According to HISS, a Si vacancy near the interface of SiO₂ on the (11̄00) face of 4H-SiC (5.5 Å into the 4H-SiC from interface 1, at a site bonded to 4 C) (remark: one site in one model; the defect moves or rebonds away from this site; the same calculation in HSE06 missed its lab check) has an effective correlation energy U (negative for negative-U behavior), charge state +1 of 0.92 eV, an effective correlation energy U (negative for negative-U behavior), charge state 0 of -0.10 eV and an effective correlation energy U (negative for negative-U behavior), charge state -1 of 0.69 eV.